Computed values

- Zr$_{3}$Ti$_{3}$Ge$_{2}$P (P$\bar{6}$2m, no. 189), neutral boron interstitial, pure-element reservoirs, 27-atom supercell: GGA-PBEsol defect formation energy 1.10 eV
- Sc$_{3}$Zr (P$\bar{6}$m2, no. 187): PET-OMAD-S (machine-learned potential) volume 23.2 Å³ per atom
- NiAs-type NbS (P63/mmc), Te substituting for S, 1 in 18: r²SCAN density of states within about 0.4 eV of the Fermi level 0.609 states/eV per atom
- VMn$_{2}$Al$_{5}$ (1 0 0) surface (I4/mmm, no. 139), 3.8 Å thick film: r²SCAN density of states within about 0.2 eV of the Fermi level 0.714 states/eV per atom, spin polarisation near the Fermi level -42.50 %, largest spin moment on one atom 3.424 μB
- KScSe$_{2}$, (11$\bar{2}$0)-oriented slab, around 14 Å in thickness, indices relative to the ordered structure's axes, outermost K exchanged for Cs: HSE12 electron affinity 1.53 eV
- Sc4RhCo2Zn (R-3m): PET-OMat-S (machine-learned potential) bulk modulus 104 GPa
- AgAlSiTe3Se (P1): r²SCAN calculated band gap 1.72 eV
- TaWSSe$_{3}$ (P3m1, no. 156), scandium atom occupying a tungsten lattice site (next to 6 Se), substituted fraction x = 1/6: r2SCAN+D3(BJ) lattice constant a 3.379 Å, lattice constant c 25.52 Å, mean distance from the doped site to its 6 nearest neighbours 2.647 Å, change in volume per atom 1.960 %
- Cs$_{2}$SbOF$_{5}$ (I4mm, no. 107), potassium atom occupying a cesium lattice site, substituted fraction x = 1/8: GGA-PBEsol substitution energy 0.25 eV
- Pd2AuSn4 (C2/m), (110) surface, 7.5 Å film: r²SCAN mean distance to the nearest neighbour 2.675 Å, distance between the film's outermost nuclei 5.890 Å, shortest distance between two atoms 2.620 Å
- MnFeCoNi (1 0 0) surface (I$\bar{4}$m2, no. 119), 5.2 Å thick film: r²SCAN work function 4.70 eV
- Zr$_{3}$Se$_{2}$Te$_{4}$ (P$\bar{3}$m1, no. 164), tantalum atom occupying a zirconium lattice site (next to 6 Te), substituted fraction x = 1/12: HSE06+D3(BJ) density of states within about 0.4 eV of the Fermi level 0.242 states/eV per atom
- InGaS$_{3}$ (Cmc2$_{1}$, no. 36): HSE06+D3(BJ) onset of strong absorption (10 per μm) 3.720 eV, reflectance at 589 nm 19.53 %, refractive index at 589 nm 2.583, extinction coefficient at 589 nm 0.000, refractive index at 193 nm 2.864, extinction coefficient at 193 nm 1.591
- Ta8VMo3 (I4mm): MACE-MPA-0 (machine-learned potential) shear modulus (Hill average) 56.84 GPa, Young's modulus (Hill average) 157.6 GPa, highest zone-centre vibration of the computed cell 211.7 cm⁻¹, energy of mixing from Ta2Mo and Ta2V in the P4/mmm structure -0.584 meV/atom, Poisson's ratio (Hill average) 0.387, longitudinal speed of sound in a polycrystal 4.631 km/s
- Cr2InCl6 (P-31m), (11-20) surface, 12.4 Å film: r2SCAN+rVV10 ionization potential 5.87 eV
- Mg$_{5}$Hf$_{3}$ (1 1 0) surface (P4/mmm, no. 123), 8.8 Å thick film: r²SCAN density of states within about 0.2 eV of the Fermi level 0.749 states/eV per atom
- Mg$_{6}$SSe$_{5}$ (0 1 0) surface (C2/m, no. 12), 11.5 Å thick film: GGA-PBEsol electron affinity 3.80 eV
- FeIrB (Fdd2), (100) surface, 8.4 Å film: r²SCAN net moment 0.99 μB per atom
- CaNi$_{3}$Si$_{2}$ (P6/mmm, no. 191), strontium atom occupying a calcium lattice site, substituted fraction x = 1/6: r²SCAN density of states within about 0.4 eV of the Fermi level 0.527 states/eV per atom
- Hf2GeSb (R3m), Ga substituting for Sb, 1 in 13: HSE12 density of states within about 0.4 eV of the Fermi level 0.385 states/eV per atom
- Mn$_{3}$Al$_{2}$B$_{2}$ (Cmmm, no. 65): r²SCAN (remark: doubtful; without LO-TO splitting) top optical phonon 792 cm⁻¹
- AlB2-type HfB$_{2}$ (10$\bar{1}$1) surface (P6/mmm, no. 191), 10.6 Å thick film: GGA-PBEsol density of states within about 0.2 eV of the Fermi level 0.254 states/eV per atom
- TiMnRuAl (F$\bar{4}$3m, no. 216), molybdenum atom occupying a manganese lattice site, substituted fraction x = 1/8: optPBE-vdW density of states within about 0.4 eV of the Fermi level 0.886 states/eV per atom, spin polarisation near the Fermi level -63.99 %, largest spin moment on one atom 2.533 μB
- SbBO3, Ti substituting for Sb in a sheet, 1 in 6: BEEF-vdW (remark: doubtful) ionization potential 4.04 eV